Computed values

* pristine TiN(100), reaction Mo(PhEt)2 → Mo(PhEt)* + PhEt* (Mo(PhEt)2 = bis(ethylbenzene)molybdenum) at a full inhibitor layer of butylphosphonic acid (bound by BuPO3H2 → PC4H10O3* + ½ H2; 5.6 per nm²), 1.78 nm² supercell: optB88-vdW//r²SCAN+rVV10 (remark: not checked against measurements; a surface atom is drawn up, over an unknown barrier; from a constrained structure, not a true saddle; its electronic state is in doubt; the inhibitors move aside, over an unknown barrier) apparent activation energy relative to the separated reactants 10.28 eV, ΔE‡ (from the adsorbed state) 11.02 eV, shift of the transition-state energy by the inhibitor, inhibited less uninhibited surface, each at its best site 10.45 eV
* amorphous SiO2 with 4.1×10¹⁴ OH/cm², reaction O-H* + MoO2Cl2 → O-MoO2Cl* + HCl at a full inhibitor layer of acetic acid (bound by AcOH + OH* → C2H3O2* + H2O; 3.4 per nm²), 1.45 nm² supercell: optB88-vdW//r²SCAN+rVV10 (remark: not checked against measurements; one patch of a glass that a learned potential made; the slab has a lower form) apparent activation energy relative to the separated reactants 0.59 eV, ΔE‡ (from the adsorbed state) 1.40 eV, adsorbed-product state energy with respect to the isolated reactants -0.10 eV, reaction energy to the fully separated products, referenced to the separated reactants 0.33 eV
* a-Si3N4 slab terminated by NH2 (4.3 nm⁻²) and NH (4.3 nm⁻²), reaction [C2F3O2]* + MoCl5 → Cl* + [C2F3O2]MoCl4 at a full inhibitor layer of CF3COOH (bound by CF3COOH + NH2* → C2O2F3* + NH3; 3.4 per nm²), 1.16 nm² supercell: optB88-vdW//r²SCAN+rVV10 (remark: not checked against measurements; its edge-sharing tetrahedra may be unusually reactive; one patch of a glass that a learned potential made; the slab has a lower form) apparent activation energy relative to the separated reactants 1.14 eV, ΔE‡ (from the adsorbed state) 1.96 eV, adsorbed-product state energy with respect to the isolated reactants -0.41 eV, reaction energy to the fully separated products, referenced to the separated reactants 0.30 eV
* silicon-rich hydrogenated amorphous silicon nitride (SiN:H) with 13% H (modelled as Si52N56H16), reaction Si-N + H2O → Si-OH + H-N of one molecule with one Si-N bond, at one 1.73 Å bond picked as typical, with the attacked Si bonded to 1 H, 2 N and 1 Si, and the leaving N to 3 Si at angles of 108° and 127° to the bond: PBE0-D3(BJ) on r²SCAN+rVV10 geometries (remark: barely checked against measurements; the glass is a bond-switching model; probably about 0.2 eV too low, to judge by coupled cluster on molecules; the attacked bond doesn't fully break) transition-state energy relative to the gas-phase molecule and pristine glass 1.32 eV
* organosilicate glass (SiCOH) with one methyl group to three Si (modelled as Si30C10O55H30), reaction Si-CH3 + H2O → Si-OH + CH4 of one molecule with one Si-CH3 bond, at one 1.83 Å bond picked for a low transition state, with the attacked Si bonded to 3 O and 1 C, and the leaving C to 3 H and 1 Si at angles of 110°, 111° and 112° to the bond: r²SCAN on r²SCAN+rVV10 geometries (remark: barely checked against measurements; the glass is a bond-switching model; probably about 0.2 eV too low, to judge by coupled cluster on molecules) transition-state energy relative to the gas-phase molecule and pristine glass 1.57 eV, reaction barrier measured from the molecule's most stable state beside the bond 1.40 eV
* borosilicate glass with four B to 15 Si (modelled as Si30B8O72), reaction B-O + HF → B-F + H-O of one molecule with one B-O bond, at one 1.36 Å bond picked as typical, with the attacked B bonded to 3 O, and the leaving O to 1 B and 1 Si at an angle of 145° to the bond: rev-vdW-DF2 on r²SCAN+rVV10 geometries (remark: barely checked against measurements; the glass is a bond-switching model; probably about 0.2 eV too low, to judge by coupled cluster on molecules; the attacked bond doesn't fully break) transition-state energy relative to the gas-phase molecule and pristine glass 0.65 eV, reaction barrier measured from the molecule's most stable state beside the bond 1.05 eV
* amorphous Al2O3 with 7.2×10¹⁴ OH/cm², reaction O-H* + Mo(PhEt)2 → O-Mo(PhEt)(PhEt·H)* (Mo(PhEt)2 = bis(ethylbenzene)molybdenum) at a full inhibitor layer of butylphosphonic acid (bound by BuPO3H2 + OH* → PC4H10O3* + H2O; 5.4 per nm²), 1.11 nm² supercell: optB88-vdW//r²SCAN+rVV10 (remark: not checked against measurements; a surface atom is drawn up, over an unknown barrier; from a constrained structure, not a true saddle; one patch of a glass that a learned potential made; the reference layer relaxed to a lower form; the slab has a lower form) apparent activation energy relative to the separated reactants 15.74 eV, shift of the transition-state energy by the inhibitor, inhibited less uninhibited surface, each at its best site 15.71 eV
* bare Cu(111) surface, reaction Ru(EtCp)2 → Ru(EtCp)* + EtCp* (Ru(EtCp)2 = bis(ethylcyclopentadienyl)ruthenium) at a full inhibitor layer of trichloro(propyl)silane (bound by Si(nPr)Cl3 → SiC3H7Cl2* + Cl*; 2.0 per nm²), 1.48 nm² supercell: optB88-vdW//r²SCAN+rVV10 (remark: not checked against measurements; a surface atom is drawn up, over an unknown barrier; from a constrained structure, not a true saddle; the inhibitors move aside, over an unknown barrier) apparent activation energy relative to the separated reactants 1.28 eV, ΔE‡ (from the adsorbed state) 2.38 eV, shift of the transition-state energy by the inhibitor, inhibited less uninhibited surface, each at its best site 1.51 eV
* phosphosilicate glass (P/Si molar ratio 0.125, simulated as Si32P4O74), reaction Si-O + HF → Si-F + H-O of one molecule with one Si-O bond, one bond chosen as representative, 1.6 Å long, coordination 4 O at the attacked Si and 2 Si at the leaving O, angle at that O 156°: r²SCAN+rVV10 (remark: barely checked against measurements; the glass is a bond-switching model; probably about 0.2 eV too low, to judge by coupled cluster on molecules) transition-state energy relative to the gas-phase molecule and pristine glass 1.18 eV, reaction barrier measured from the molecule's most stable state beside the bond 1.71 eV
* hydrogenated amorphous silicon carbonitride (SiCN:H) with 39% H (modelled as Si36N22C28H54), reaction Si-N + H2O → Si-OH + H-N of one molecule with one Si-N bond, at one 1.77 Å bond picked as typical, with the attacked Si bonded to 1 N and 3 C, and the leaving N to 3 Si at angles of 113° and 119° to the bond: PBE0-D3(BJ) on r²SCAN+rVV10 geometries (remark: barely checked against measurements; the glass is a bond-switching model; probably about 0.2 eV too low, to judge by coupled cluster on molecules) transition-state energy relative to the gas-phase molecule and pristine glass 1.77 eV, reaction barrier measured from the molecule's most stable state beside the bond 2.21 eV
* amorphous HfO2 with 6.7 OH per nm², reaction O-H* + HfCp2Me2 → O-Hf(C5H5)Me2* + CpH (HfCp2Me2 = bis(cyclopentadienyl)dimethylhafnium) at a full inhibitor layer of (dimethylamino)trimethylsilane (bound by SiMe3(NMe2) + H* → SiC3H9* + C2H7N; 2.5 per nm²), 1.19 nm² cell: optB88-vdW//r²SCAN+rVV10 (remark: not checked against measurements; from a constrained structure, not a true saddle; one patch of a glass that a learned potential made) apparent activation energy relative to the separated reactants 1.22 eV, ΔE‡ (from the adsorbed state) 2.24 eV, shift of the transition-state energy by the inhibitor, inhibited less uninhibited surface, each at its best site 1.31 eV
* bare W(110) surface, reaction [C2H3O2]* + Hf(NEtMe)4 → NEtMe* + [C2H3O2]Hf(NEtMe)3* (Hf(NEtMe)4 = tetrakis(ethylmethylamido)hafnium) at a full inhibitor layer of acetic acid (bound by AcOH → C2H3O2* + ½ H2; 7.4 per nm²), less one molecule per cell,, 1.48 nm² supercell: rev-vdW-DF2//r²SCAN+rVV10 (remark: not checked against measurements; from a constrained structure, not a true saddle) apparent activation energy relative to the separated reactants 4.11 eV, ΔE‡ (from the adsorbed state) 4.59 eV